PBEsol gives ordered ScAl<sub>0.75</sub>In<sub>0.25</sub>O<sub>3</sub> in P-1 a mean electron effective mass of 3.13 electron masses.
PBEsol gives InOPS<sub>3</sub> in P1 a mean electron effective mass of 0.44 electron masses.
HSE06+D3(BJ) gives In<sub>2</sub>Mg<sub>2</sub>Se<sub>3</sub>Te<sub>2</sub> in P-3m1 a mean electron effective mass of 0.28 electron masses.
r²SCAN gives ordered Sr<sub>0.25</sub>Ca<sub>0.75</sub>S in Cmmm (remark: doubtful) a mean electron effective mass of 0.42 electron masses.
MS-PBEl gives ordered Mg<sub>0.4</sub>Zn<sub>0.2</sub>Cd<sub>0.4</sub>O in Imm2 a mean electron effective mass of 0.22 electron masses.
LDA gives barium tin telluride (BaSnTe<sub>2</sub>) in R-3m a mean electron effective mass of 0.19 electron masses.
HSE06 gives cesium cadmium bismuth chloride (CsCdBiCl<sub>6</sub>) in P312 a mean electron effective mass of 1.14 electron masses.
optPBE-vdW gives Al4P3As in Amm2 a mean electron effective mass of 0.32 electron masses.
PBEsol gives Rb3CdH5 in I4/mcm a mean electron effective mass of 0.54 electron masses.
r2SCAN+D3(BJ) gives ordered In<sub>0.5</sub>Ga<sub>0.5</sub>Br<sub>3</sub> in C2 (remark: doubtful) a mean electron effective mass of 1.11 electron masses.
optPBE-vdW gives Mg3BeS4 in R-3m a mean electron effective mass of 0.38 electron masses.
optB88-vdW gives AlGa<sub>2</sub>O<sub>7</sub>Sb in Cm a mean electron effective mass of 0.34 electron masses.
LDA gives Al<sub>4</sub>GaN<sub>3</sub>O<sub>3</sub> in Pmm2 a mean electron effective mass of 0.35 electron masses.
PBEsol predicts that BaO<sub>6</sub>PbS in P312 has a mean electron effective mass of 0.46 electron masses.
TASK predicts that lutetium scandium titanium oxide (LuScTi<sub>2</sub>O<sub>7</sub>) in C2 (remark: doubtful) has a mean electron effective mass of 4.02 electron masses.
r²SCAN gives silver copper vanadium telluride (Ag<sub>2</sub>CuVTe<sub>4</sub>) in P-42m (remark: doubtful) a mean electron effective mass of 2.79 electron masses.
MS1 predicts that potassium cadmium indium telluride (KCd<sub>2</sub>InTe<sub>4</sub>) in I-42m has a mean electron effective mass of 0.12 electron masses.
LDA (VWN) predicts that ordered Rb<sub>0.5</sub>Cs<sub>0.5</sub>InSe<sub>2</sub> in P-6m2 has a mean electron effective mass of 0.12 electron masses.
LMBJ predicts that Sr2SCl2 in R-3m has a mean electron effective mass of 0.89 electron masses.
PBEsol gives MgY2GeN4 in I-42m a mean electron effective mass of 0.27 electron masses.
HSE06 gives ordered In<sub>0.2</sub>Al<sub>0.8</sub>P in Cm (remark: doubtful) a mean electron effective mass of 0.32 electron masses.
LDA gives Ge3SeTe2 in C2/c (remark: doubtful: the gap is so narrow that the bands may be inverted) a mean electron effective mass of 0.12 electron masses.
HSE06 gives Ga7P6Sb in R3m a mean electron effective mass of 0.20 electron masses.
PBEsol predicts that ordered Rb<sub>0.5</sub>K<sub>0.5</sub>H in R3m has a mean electron effective mass of 0.46 electron masses.
SCAN+rVV10 gives HgAl4As4Se in R3m a mean electron effective mass of 0.12 electron masses.
r²SCAN gives AgIn<sub>2</sub>NaS<sub>2</sub>Te<sub>2</sub> in C2 a mean electron effective mass of 0.16 electron masses.
rVV10 gives ordered Zr<sub>0.5</sub>Ti<sub>0.5</sub>Br<sub>4</sub> in P2 (remark: doubtful) a mean electron effective mass of 3.78 electron masses.
LDA predicts that AgAlSeTe in Cc has a mean electron effective mass of 0.11 electron masses.
PBEsol gives Sc2InYN4 in P4mm a mean electron effective mass of 0.24 electron masses.
r²SCAN gives Rb2LuSbTe4 in P2/m (remark: doubtful) a mean electron effective mass of 0.22 electron masses.
TPSS gives MgPb<sub>3</sub>S<sub>2</sub>Se<sub>2</sub> in R-3m (remark: doubtful: the gap is so narrow that the bands may be inverted) a mean electron effective mass of 0.24 electron masses.
r²SCAN predicts that As<sub>7</sub>Ca<sub>5</sub>P in Cm (remark: doubtful) has a mean electron effective mass of 0.44 electron masses.